compound; space group; system; functional; remark; result
CuNbO3; R-3c; -1% biaxial strain in the (0001) plane; SevenNet-l3i5+D3(BJ) (machine-learned potential); -; "total energy per atom referenced to zero strain 2.018 meV/atom; mean in-plane stress σ∥ (positive = tensile) -2.907 GPa"
zirconium titanium molybdenum nitride (ZrTi2Mo2N5); C2/m, #12; -2% biaxial strain in the (001) plane; PET-OMat-S (machine-learned potential); -; "total energy per atom referenced to zero strain 16.15 meV/atom; mean in-plane stress σ∥ (positive = tensile) -12.90 GPa"
Sc5YN6; C2/m; +1% uniaxial strain along [100]; PET-OMat-S (machine-learned potential); -; "total energy per atom referenced to zero strain 1.154 meV/atom; tension-positive uniaxial stress 3.013 GPa"
silver copper germanide (AgCu2Ge); Pm, #6; -4.5% uniaxial strain along [010], other dimensions held; PBE; doubtful; total energy per atom referenced to zero strain 16.35 meV/atom
indium aluminum arsenide (In3AlAs4); Cm, #8; -1.5% biaxial strain in the (001) plane, other dimensions held; PET-OMAD-S (machine-learned potential); -; "total energy per atom referenced to zero strain 5.025 meV/atom; mean in-plane stress σ∥ (positive = tensile) -2.083 GPa"
Hf2Sn2Se3S5; Cm, #8; +3% shear strain between [010] and [100]; PBE+D3(BJ); -; "total energy per atom referenced to zero strain 2.147 meV/atom; shear stress τ 0.985 GPa"
Li2SnN2; P-3m1; +1.12% shear strain between [0001] and [1-100]; MACE-MPA-0 (machine-learned potential); -; "total energy per atom referenced to zero strain 0.294 meV/atom; shear stress τ 0.816 GPa"
Ru2PtAg; P3m1; +3% biaxial strain in the (0001) plane; r²SCAN; doubtful; total energy per atom referenced to zero strain 35.97 meV/atom
tantalum tungsten titanium carbide (Ta4WTi2C7); Cm, #8; -2.4% biaxial strain in the (001) plane; r²SCAN; -; "total energy per atom referenced to zero strain 27.20 meV/atom; mean in-plane stress σ∥ (positive = tensile) -17.18 GPa"
gallium aluminum nitride (Ga3AlN4); Cm, #8; +2% biaxial strain in the (100) plane; PET-MAD-S 1.6 (machine-learned potential); -; "total energy per atom referenced to zero strain 11.95 meV/atom; mean in-plane stress σ∥ (positive = tensile) 8.287 GPa"
Bi2Sb2Se3Te3; R3m, #160; +1% biaxial strain in the (0001) plane; PBE+D3(BJ); -; "total energy per atom referenced to zero strain 1.383 meV/atom; mean in-plane stress σ∥ (positive = tensile) 0.752 GPa"
hafnium zirconium niobium oxide (HfZr2NbO8); Pmm2, #25; +1% biaxial strain in the (001) plane; MACE-MPA-0 (machine-learned potential); -; "total energy per atom referenced to zero strain 3.784 meV/atom; mean in-plane stress σ∥ (positive = tensile) 5.250 GPa"